First-principles data

Calculations on VHfSe₄ (P2₁/c, No. 14) with DFT-PBE yield a magnetization M of 0.2 μB per atom. With hybrid DFT (HSE06), we obtain for TiFeLa₂O₆ (Fm3̄m, No. 225) a magnetization M of 0.4 μB per atom. With DFT-PBE, we obtain for Co₄Mn₂V₆C (Fd3̄m, No. 227) a magnetization M of 0.2 μB per atom. Experimentally, unstrained Pd3Fe (Cu3Au type, Pm-3m) has a saturation moment per atom of 1.1 μB (polycrystal, atomically ordered, extrapolated to 0 K, magnetisation). Calculations on L12 Pd₃Fe ((110) biaxial strain, ε_∥ = +2.4%, ε_⊥ = 0) with DFT-PBE yield a magnetization M of 1.1 μB per atom. Calculations on a sheet of ReTe2 (on the lattice of WTe2) with DFT-PBEsol yield a magnetization M of 0.3 μB per atom. Calculations on Ni₂PtCo (Cmmm, No. 65) with RPBE yield a magnetization M of 0.9 μB per atom. Calculations on Zn₅Ce (P6/mmm, No. 191) (biaxially strained by +2.4% in the (112̄0) plane) with RPBE+D3 yield a magnetization M of 0.1 μB per atom. Calculations on Ni₃Fe₃O₈ (Imm2, No. 44) with DFT (LDA) (remark: doubtful) yield a magnetization M of 0.4 μB per atom.